crystal; symmetry; case; functional; remark; energy of H2S's fragments side by side in r2SCAN [eV]
orthorhombic GaPdSm; Pnma; (101) slab; r²SCAN; on (101), next to Pd and Sm; -2.74
Ho2TaPt9; P4/mmm; (113) surface; r²SCAN; on (113), next to Ho and Pt; -2.03
CrB-type nickel monoboride; -; (111) slab; r²SCAN; on (111), next to B and Ni; -1.51
tetragonal Pt4Fe; I4/m; (121) slab; r²SCAN; on (121), S next to Fe and Pt, H to Pt; -1.53